## gaseous PH(NH2), name: amidohydridophosphorus
binary-encounter-Bethe (BEB) theory on Hartree-Fock orbitals with an ωB97M-V threshold results
remark: this method missed its lab check; a structure keeps a stray imaginary mode
peak value of the total electron ionisation cross-section Q_ion: 6.79 Å²

## ordered InAs0.25P0.75 (No. 215), Fe(i), atomically ordered alloy
HSE06 results
nearest-neighbour distance d_NN of Fe (neighbour: P), charge +2: 2.44 Å
nearest-neighbour distance d_NN of Fe (neighbour: P), charge +1: 2.46 Å

## intermediate of HF-mediated Si-N bond scission in Si(NH2)3-NH2 (silicon nitride cluster model) in aqueous solution, 4 further explicit waters, etchant at 1 mol/L, associative path; at this point: adduct
ωB97M-V/SMD//B3LYP-D4 results
Wiberg bond index of the Si–N bond to the leaving group: 0.41
central Si atomic charge (IAO): 1.78 e
IAO charge q(N) of the leaving atom: -0.78 e
Wiberg bond index of the newly formed Si–F bond: 0.48

## Eu-doped monoclinic HfO2 (P21/c) with Eu on 18.8% of cation sites and charge-compensating vacancies on 4.69% of O sites, cell and ions relaxed to zero stress, single Hf26Eu6O61 SQS cell
HSE06 results
remark: not checked against measurements
ε_∞ (mean): 4.14

## Ga vacancy near the SiO2 interface on both polar faces of Al0.25Ga0.75N, 0.8 Å into the Al0.25Ga0.75N from interface 1, the metal face, (0001), of Al0.25Ga0.75N against SiO2, at a site bonded to 3 N + 1 O
HSE06 results
remark: one site in one model
net spin polarization N↑ − N↓ in charge state 0: 1 μB
shortest O–N separation across the vacancy, charge state 0: 1.49 Å
Hirshfeld spin on the main spin-bearing atom, N, q = 0: 0.76 μB

## monoclinic HfO2 (P21/c), Al on Hf's site next to a vacancy of O, on the O site with 3 Hf neighbours at a mean 2.08 Å, net spin 0 μB at charge +1 and 1 μB at charge 0
HSE06 + one-dimensional multiphonon theory results
remark: from an extrapolated curve; near or past the s-wave limit, so it only shows fast capture; such values missed their lab check badly, and real capture can be far faster
electron trapping cross-section at 300 K, direct multiphonon mechanism, trap charge +1 before capture: 3.9e-14 cm²
electron trapping cross-section at 150 K, direct multiphonon mechanism, trap charge +1 before capture: 6.9e-14 cm²
electron trapping cross-section at 450 K, direct multiphonon mechanism, trap charge +1 before capture: 2.7e-14 cm²
direct multiphonon electron capture coefficient at 300 K for the defect in charge state +1: 3.6e-07 cm³/s
activation energy of the electron capture cross-section near 300 K, charge state +1: -0.02 eV

## theta-Al2O3, Ga(Al)-Si(Al), defect charge 0, S = 1/2, Al positions (4 × O, d_avg = 1.77 Å) and (4 × O, d_avg = 1.77 Å), ~C1 point symmetry
HSE06 results
remark: this charge is never the stable one
summed spin population Σρ(Al): 0.05 electrons
summed spin population Σρ(Ga): 0.24 electrons
summed spin population Σρ(O): 0.45 electrons
summed spin population Σρ(Si): 0.26 electrons

## Zn ad-cluster of 2 atoms on Cu(100), adsorption only, no surface reaction
PBEsol results
remark: the same calculation in r2SCAN+rVV10 missed its lab check
energy of the non-flat (heaped or upright) geometry referenced to the flat-lying geometry: 1.28 eV

## In2O3 in the amorphous state, O atom (bonded to 4 In; 3.40 Å from the defect) at interstitial H (charge -1; as a hydroxyl; nearest metals In at 2.6 Å, In at 2.7 Å, In at 2.7 Å, In at 2.9 Å and In at 3.5 Å)
r²SCAN results
remark: not checked against measurements; a learned potential made the glass; it may ionize in a larger cell; metals trap two of the electrons, and in HSE06 such forms are almost never as stable as charge +1; includes a lasting rearrangement of the glass; without the cell's charged background, about 0.2 eV higher per unit of positive charge; with the core hole its sign may differ
O 1s BE shift (initial state only) vs. mean O BE of the defect-free film: 0.18 eV
initial-state O 1s core-level shift (CLS) from the same atom's binding energy in the pristine structure: -0.05 eV

## amorphous In-Zn-O with In:Zn = 1:2, O atom (bonded to 2 In and 2 Zn; 3.42 Å from the defect) at an O vacancy holding one H (charge -1; as H on metal; the missing O was bonded to 2 In and 2 Zn; nearest metals Zn at 1.9 Å, In at 2.1 Å, In at 2.3 Å, Zn at 2.7 Å and Zn at 3.2 Å)
r²SCAN results
remark: not checked against measurements; a learned potential made the glass; it may ionize in a larger cell; metals trap two of the electrons, and in HSE06 such forms are almost never as stable as charge +1; without the cell's charged background, about 0.2 eV higher per unit of positive charge; with the core hole its sign may differ
O 1s BE shift (initial state only) vs. mean O BE of the defect-free film: -0.10 eV
initial-state O 1s core-level shift (CLS) from the same atom's binding energy in the pristine structure: -0.10 eV

## clean (110) facet of RuO2, ordered monolayer of the alcohol C12H26O (R-OH → RO* + H*, R = dodecyl, H* on a surface anion), 5.1 molecules/nm², 2 per cell
BEEF-vdW on rev-vdW-DF2 geometries results
remark: not checked against measurements; r2SCAN+rVV10's magnetism here may be an artefact; protons moved, so the layer isn't quite the equation's product; without spin, though the layer may be magnetic
reaction energy per molecule relative to the uncoated surface and gas-phase molecules (negative = favorable): -1.82 eV

## free monolayer of h-BN, one impact of a neutral 25 eV Ne atom, incident along the normal, aimed at a point 0.1 Å from the highest B atom, on a line that passes 0.10 Å from B at the top and 1.38 Å from N at the top, slab at 0 K, depths below the host's highest atom, negative above it
r2SCAN molecular dynamics results
remark: one trajectory, not a mean
net potential-energy increase ΔE_p after 0.8 fs: 0.00 eV
net potential-energy increase ΔE_p after 5 fs: 0.15 eV
net potential-energy increase ΔE_p after 9.3 fs: 1.70 eV
net potential-energy increase ΔE_p after 14.5 fs: 11.66 eV
net potential-energy increase ΔE_p after 16.4 fs: 15.29 eV
net potential-energy increase ΔE_p after 34.2 fs: 11.61 eV

## a-Si2N2O with coverages of 1.7 nm⁻² for NH2, 3.4 nm⁻² for OH and 3.4 nm⁻² for NH, etch step (*N)(*O)2Si(NH2) + HF(g) → (*O)2SiF(NH2) + *NH (HF breaking the Si-N back bond, with a neighbouring group of the surface as the proton's relay), Si site with initial bond lengths Si-O 1.63, 1.64 Å and Si-N 1.71, 1.72 Å, breaking the 1.72 Å bond, 1.18 nm² cell
r2SCAN+rVV10 results
remark: one patch of a glass that a learned potential made; one site of one small amorphous model; the surface is metastable, as it has a lower form
highest occupied orbital energy of the initial slab on the absolute vacuum scale: -5.58 eV
pre-reaction lowest unoccupied energy level of the slab with respect to vacuum: -1.14 eV

## gaseous CHFI, name: fluoroiodomethyl radical
binary-encounter-Bethe (BEB) theory on G0W0 levels//ωB97X-D3(BJ) results
remark: not checked against measurements
total ionisation cross section σ_ion for 70 eV electrons: 8.42 Å²
total ionisation cross section σ_ion for 100 eV electrons: 8.11 Å²
total ionisation cross section σ_ion for 200 eV electrons: 6.40 Å²
total ionisation cross section σ_ion for 500 eV electrons: 3.76 Å²
total ionisation cross section σ_ion for 1000 eV electrons: 2.28 Å²

## HfZrO4 (Pc), W on Hf's site next to interstitial H, net spin 2 μB at charge +1 and 1 μB at charge 0, in a metastable form at charge +1
DD-r2SCAN results
donor level (+1/0) above E_v: 4.13 eV
donor level (+1/0) below E_c: 2.20 eV

## Si(100)-(2×1), with one H on each dimer atom, one impact of a neutral 15 eV Ar atom, incident along the normal, aimed at a point 0.1 Å from the middle of the widest gap between the top atoms, on a line that passes 1.91 Å from Si 1.2 Å below the top and 0.15 Å from Si 2.5 Å below the top, slab at 0 K, at the moment of the greatest force on the projectile
HSE06 on r2SCAN geometries results
remark: not checked against measurements; one trajectory, not a mean
potential energy with respect to the substrate at rest and the projectile at infinite separation: 9.44 eV

## second intermediate in the aqueous cleavage of the Si-P bond of SiF3-PH2 (a cluster model of phosphorus-doped silicon) by HF, 3 further explicit waters, etchant at 1 mol/L, associative path; at this point: adduct
B3LYP-D4/C-PCM results
Si(central)–P(leaving) bond length: 2.442 Å

## an adatom of Au on free-standing monolayer WS2 (2H) under 2% biaxial tension
r2SCAN+rVV10 results
remark: such values missed their lab check
donor level (+1/0) above E_v: 0.17 eV
donor level (+1/0) below E_c: 1.30 eV
charge-state transition energy E(+1/0) on the absolute vacuum scale: -5.64 eV
acceptor level (0/-1) above E_v: 1.76 eV
acceptor level (0/-1) below E_c: -0.29 eV
charge-state transition energy E(0/-1) on the absolute vacuum scale: -4.05 eV

## amorphous Ga-Zn-O with Ga:Zn = 2:1, O atom (bonded to 2 Ga and 1 Zn at 1.85 to 1.88 Å) (the lower in coupling of 2 such), melt-quench model no. 8, without defects
LAK on r2SCAN geometries results
remark: such values missed their lab check; a learned potential made the glass
¹⁷O quadrupolar coupling constant C_Q: 4.24 MHz

## an SnS-type monolayer of SnSiTe2 (Si and Te above, Sn and Te below), in a form that is relaxed from a start with the two planes slid opposite ways, and the metals close together between the chalcogens, on the polar form's lattice
r2SCAN+rVV10 results
remark: not checked against measurements
total energy with respect to the polar structure: -306.05 meV per 4-atom cell

## monoclinic ZrO2 (P21/c), vanadium (V, which isn't a vacancy) on Zr's site, net spin 1 μB at charge +2 and 0 μB at charge +1
r²SCAN results
remark: the same atoms are lower as another defect; one charge would lose its carrier to a band; the host also self-traps holes; from an extrapolated curve; such barriers missed their lab check, and real ones can be far lower
classical hole capture barrier at charge +1 from the configuration coordinate diagram: 0.32 eV
non-radiative hole-capture barrier by Marcus theory, starting from charge state +1: 0.33 eV

## Ti substituting for Al at the Al3Sc(111)/N-terminated WC-type TaN(0001) coincidence interface, energetically preferred site, 0.87 nm² of interface per solute atom, 1:4 surface cells matched at 0°, mismatch strain of -1.6% and -1.6% taken up by TaN
r²SCAN results
remark: an idealized interface, with no sites tried inside the TaN; a lower, rearranged form isn't counted
solute-to-nearest-N distance for the Ti solute: 2.02 Å
local magnetic moment of the Ti solute from Hirshfeld analysis: 0.00 μB
Ti solute Voronoi volume: 12.9 Å3

## dissociation of adsorbed PH2 into adsorbed PH and H on the Al/Ru-terminated RuAl(110) surface
optB88-vdW//rev-vdW-DF2 results
remark: the same calculation in rev-vdW-DF2 missed its lab check; the saddle is mainly another motion than the bond's breaking
activation energy from the adsorbed reactant: 0.45 eV

## CsCl-structured IrAl(110) on both sides of 15.8 O atoms per square nanometre, from bottom to top, no twist between close-packed directions
r²SCAN results
remark: an idealized interface; a lower structure may exist
⟨q_Bader⟩ of interlayer O: -1.76 e
shortest oxygen-aluminum distance: 1.72 Å
shortest oxygen-iridium distance: 3.14 Å

## reaction of adsorbed Hf(NH2)F2 to give adsorbed Hf(HF)(NH)F on a slab of HfN(100) terminated by Hf/N
optB88-vdW//rev-vdW-DF2 results
remark: the same calculation in rev-vdW-DF2 missed its lab check; no saddle, and the path may rise further
peak energy of the proposed reaction pathway with respect to the adsorbed reactant: 2.77 eV

## OH-terminated anatase TiO2(001) with 4.7 terminal OH groups per nm², reaction O-H* + AlCl3 → O-AlCl2* + HCl (first ligand exchange), surface supercell of 1.28 nm²
rev-vdW-DF2//r2SCAN+rVV10 results
remark: not checked against measurements
E_ads before reaction (negative = bound): -2.00 eV
reaction energy with both reactants and products at infinite separation: -1.45 eV
energy of reaction from isolated reactants to adsorbed products, before any product desorbs: -1.72 eV
energy of desorption of the gaseous product: 0.27 eV

## adsorbate-free Y2O3(111) in the bixbyite structure, C atom (in C2H5O; bonded to 2 H, O and C) of reacted EtOH (split into C2H5O (on Y) and H (on O)), coverage = 0.52/nm2
HSE06 ΔSCF on r2SCAN+rVV10 geometries results
remark: not checked against measurements; other products may be lower
C 1s core-level shift (CLS) vs. gas-phase EtOH C bonded to 2 H, O and C: -1.07 eV

## hydrogenated amorphous silicon (a-Si:H) containing 10% hydrogen (H12Si108 supercell), reaction Si-H + H2S → Si-SH + H2 of one molecule with one Si-H bond, at one 1.49 Å bond picked as typical, with the attacked Si bonded to 1 H and 3 Si, and the leaving H to 1 Si, with the molecule beside it, before it reacts
r2SCAN+rVV10 results
remark: a learned potential made the glass; other bonds change too
Si···H separation of the attacked centre and the leaving atom: 1.51 Å
distance from the molecule-derived S to the attacked Si site: 3.14 Å
distance of the transferred hydrogen atom from the molecule's sulfur atom: 1.36 Å
internuclear distance r between the leaving and transferred H atoms: 1.48 Å

## HCHO* → CH2* + O* on EtCp-precovered Ru(0001) (1.9 EtCp/nm²), A = 1.59 nm²
harmonic transition-state theory on r2SCAN+rVV10//rev-vdW-DF2 results
remark: the same calculation in rev-vdW-DF2 missed its lab check on clean surfaces' barriers
200 °C forward rate constant, log10(k/s⁻¹): 1.8
300 °C forward rate constant, log10(k/s⁻¹): 3.8
400 °C forward rate constant, log10(k/s⁻¹): 5.3

## bilayer of PtSSe (S-Pt-Se from the bottom) on SnS2 in AbC AcB stacking, stacking written from the bottom layer up, anion sites capitalized, lattice mismatch fully accommodated by strain
LDA results
remark: not checked against measurements
interlayer gap Δz between the interfacial atomic planes: 2.764 Å
potential step (top vacuum minus bottom vacuum): 683.9 mV
interlayer shear mode frequency in the rigid-layer approximation: 17.9 cm⁻¹
out-of-plane rigid-layer mode frequency: 33.3 cm⁻¹

## adsorbate-free Au(111) surface, ordered monolayer of the carboxylic acid C12H25NO2 (R-COOH → RCOO* + ½ H2, R = 11-aminoundecyl)
BEEF-vdW on rev-vdW-DF2 geometries results
remark: this kind of calculation missed its lab check; without the herringbone reconstruction
surface density that minimises the energy per adsorbed molecule (3.92, 4.58 and 5.49 compared): 4.58 molecules/nm²

## an O vacancy near the interface of amorphous HfO2 on amorphous Al2O3, 1.9 Å into the amorphous HfO2 from interface 1, at a site bonded to 3 Hf
HSE06 results
remark: one site in one model; a metastable level; this method missed its lab check; includes rebonding
vertical charge transition level above the VBM of amorphous HfO2 (charge 0 → -1): 5.64 eV
reorganisation energy released in charge state -1 after vertical charge transition from 0: 1.19 eV
vertical charge transition level above the VBM of amorphous HfO2 (charge -1 → 0): 3.27 eV
reorganisation energy released in charge state 0 after vertical charge transition from -1: 1.19 eV
total mass-weighted displacement, 0/-1: 19.2 amu^½ Å